First-principles data

- germanium, Mn substitutional, at the measured lattice, charge -2, spin 5/2, about Td symmetry, nucleus: Ge with 4 Ge at 2.43 to 2.46 Å, 3.99 Å from the atom with the most spin, mean of 12 alike: PBEsol on HSE06 geometries (remark: the isotropic part lacks core polarization) isotropic component of the germanium-73 hyperfine tensor -3.99 MHz, uniaxial part (A∥ − A_iso)/2 of the Ge-73 hyperfine tensor -0.14 MHz
- nickel monosilicide [Pnma, No. 62], F-O pair (F off-centre on a vacant Si site and O off-centre on a vacant Ni site), MnP type structure, 96-site supercell, 2.45 Å apart, on lattice sites 2.31 Å apart, sharing no host neighbours, F beside 3 Ni, O beside 2 Si: DFT (r2SCAN) shortest O-Si interatomic distance 1.67 Å, O off-site displacement 1.07 Å
- WCl6 + H2O2 → W(OOH)Cl5 + HCl (gas-phase protonolysis): PW6B95-D3(BJ)//ωB97X-D3(BJ) (remark: the same calculation in ωB97M-V missed its lab check on transition metals' reaction enthalpies) ΔH_rxn at 298 K -22.5 kJ/mol
- a-InGaZnO4 obtained at a quenching rate of 3 K ps⁻¹, O atom (bonded to 2 In and 1 Ga; 3.58 Å from the defect) at an O vacancy (charge +2; the missing O was bonded to 2 In and 1 Ga; nearest metals In at 2.0 Å, Ga at 2.1 Å, Ga at 2.5 Å, In at 2.7 Å and Ga at 3.3 Å): LAK on r²SCAN geometries (remark: such values missed their lab check; a learned potential made the glass) ¹⁷O quadrupolar coupling constant C_Q 5.00 MHz
- a Se vacancy near the interface of h-BN on monolayer WSe2, 1.6 Å into the monolayer WSe2 from interface 1: HSE06+D3(BJ) (remark: one site in one model; shallow levels aren't counted; includes a wider rearrangement of the stack) ground-state charge for an electron chemical potential at the VBM of monolayer WSe2 0.00 e, ground-state defect charge q with εF at the monolayer WSe2 conduction-band minimum -1 e
- amorphous In-Zn oxide (In:Zn = 2:1), O atom (bonded to 3 In and 1 Zn; 3.14 Å from the defect) at two interstitial H from a split H2 (charge 0; as one H on metal and a hydroxyl; the metals nearest to either H are Zn at 1.6 Å, Zn at 2.4 Å, In at 2.5 Å, Zn at 2.6 Å and In at 2.7 Å): DFT (r2SCAN) (remark: such values missed their lab check; a learned potential made the glass) ¹⁷O quadrupolar coupling constant C_Q 0.79 MHz, EFG asymmetry parameter η 0.38
- amorphous In-Ga-O with In:Ga = 3:1, O atom (bonded to 4 In at 2.12 to 2.25 Å), no defects, quench #8: DFT (r2SCAN) (remark: such values missed their lab check; a learned potential made the glass) ¹⁷O quadrupolar coupling constant C_Q 3.08 MHz, EFG asymmetry parameter η 0.39
- amorphous In-Ga-Zn oxide (In:Ga:Zn = 2:1:3), Ga atom (bonded to 4 O; 3.06 Å from the defect) at interstitial H (charge -1; as a hydroxyl; nearest metals Zn at 2.3 Å, Zn at 2.4 Å, Zn at 2.5 Å, Zn at 2.6 Å and In at 2.8 Å): HSE06 on r²SCAN geometries (remark: such values missed their lab check; a learned potential made the glass; metals trap two of the electrons, and in HSE06 such forms are almost never as stable as charge +1; includes a lasting rearrangement of the glass) NQCC C_Q for Ga-71 14.4 MHz
- CHCHCCHC(ads) → CHCCHC(ads) + CH(ads) on HfSi(210) (Si termination, cell axes b < c < a): optB88-vdW//rev-vdW-DF2 (remark: not checked against measurements) reaction energy with each species adsorbed separately 0.64 eV
- Ba in place of Al at the 180° domain wall on (11-20) in wurtzite AlN, the armchair inversion boundary, charge -1, one defect per 107 Å² of wall: r²SCAN on r²SCAN+rVV10 geometries (remark: not checked against measurements; a deeper place may be missing; uncorrected for its images' field, which can attract the wall) defect-to-DW binding energy (positive means attraction) 0.079 eV
- tantalum nitride [Fm-3m, No. 225], freestanding 0.44 nm (100) film, conduction along [011] at 300 K, 2 atomic planes thick: RPBE on rescaled r²SCAN geometries (remark: not checked against measurements) width-normalised Sharvin conductance GSh/W 10.3 G₀/nm, ballistic conductance per unit cross-sectional area 1.80 ×10¹⁵ S/m², area-normalized ballistic conductance relative to bulk 1.11, σ/σ_bulk in the constant relaxation time approximation with τ = τ_bulk 0.874
- the gas-phase dissociative electron attachment e⁻ + V(O)Et3 → VEt3 + O⁻: r²SCAN-D4//ωB97X-D3(BJ) (remark: not checked against measurements) 0 K thermochemical threshold energy 5.46 eV
- breakdown of Rh(CH2CHCH2)3* into Rh(CH2CHCH2)2* and CH2CHCH2* on an Rh(211) surface carrying a preadsorbed O layer of 7.9 atoms per nm², cell cross-section 1.78 nm^2: RPBE//rev-vdW-DF2 apparent activation energy relative to the gas-phase reactant 1.09 eV
- β-Si3N4(0001) with 6.0 × 10¹⁴ NH2/cm² and 6.0 × 10¹⁴ NH/cm², etch step (*N)2(*NH)Si(OCH3) + HF(g) → (*N)2SiF(OCH3)···*NH2 (HF adding across the Si-N back bond (to *NH)), supercell cross-section 1.50 nm²: r²SCAN+rVV10 (remark: not checked against measurements) adsorption energy ΔE_ads of the unreacted species (more negative = more strongly bound) -0.86 eV
- monoclinic zirconia [P21/c, No. 14], Si atom occupying a Zr lattice site adjacent to a missing O atom, charge +1, spin 1/2, on the O site with 3 Zr at a mean 2.09 Å, about C1 symmetry, nucleus: Zr with 6 O at 2.04 to 2.35 Å, 3.82 Å from the atom with the most spin: DD-PBE0 on HSE06 geometries (remark: hardly checked against measurements for such a metal; this charge is never the stable one; the orbital term is left out, and may be large; the isotropic part lacks core polarization) b(⁹¹Zr) (axial hf coupling, A∥ = a + 2b) -12.2 MHz
- amorphous Ga-Zn oxide (Ga:Zn = 1:2), O atom (bonded to 1 Ga and 3 Zn; 2.64 Å from the defect) at an O vacancy holding one H (charge -1; as H on metal; the missing O was bonded to 1 Ga and 3 Zn; nearest metals Zn at 1.3 Å, Ga at 1.7 Å, Zn at 2.0 Å, Zn at 2.1 Å and Zn at 3.2 Å): DFT (r2SCAN) (remark: such values missed their lab check; a learned potential made the glass; it may ionize in a larger cell; metals trap two of the electrons, and in HSE06 such forms are almost never as stable as charge +1) ¹⁷O quadrupolar coupling constant C_Q 2.57 MHz, EFG asymmetry parameter η 0.65